YIrTe4 [Pnma, #62], elements: metals / r2SCAN+rVV10 (remark: another defect is cheaper) / energy of the cheapest swap of two unlike atoms: 2.16 eV
Cu12AsSe5 [P1] / PBEsol / formation energy: -0.05 eV/atom
Sc17Zr18Re [C2, #5] / PBEsol / density: 5.34 g/cm³ / energy above competing phases: 57 meV/atom / states at Fermi level: 1.33 per eV per atom
Ba4Sb2Te [Pbam, #55], (101) surface plane / r2SCAN+rVV10 (remark: perhaps lowered by a distortion) / surface energy: 0.47 J/m2
NaLiCd2Al2F12 [P312] / r2SCAN+rVV10 / volume: 11.7 Å³/atom
LaSmO2I2 [Pmma] / r2SCAN / formation energy: -3.03 eV/atom
W14Os3Ir15 [P21/m] / r2SCAN / shear modulus: 203 GPa / Young's modulus: 513 GPa
Cs2AuTl2In4 [I4/mmm, #139] / r2SCAN+rVV10 / shear modulus: 10 GPa / Young's modulus: 25 GPa
ZrSn3O8 [Pmn21], (010) surface / r2SCAN / surface energy: 1.29 J/m2
Ra2Ga2Se5 [Pbca], (100) surface / r2SCAN+rVV10 / surface energy: 0.45 J/m2
CsPt2Ge2 [Fmmm, #69] / r2SCAN / volume: 26.4 Å³/atom
Pd5RhTe4 [C2, #5] / PBEsol / volume: 20.5 Å³/atom